r2SCAN+U+rVV10 predicts that monoclinic NiCl2·6H2O in C2/m has a hole effective mass at 23 degrees from the direction perpendicular to the ab plane of 8.1 m0, an effective hole mass parallel to b of 15 m0 and a hole effective mass along [10−1] of 32 m0.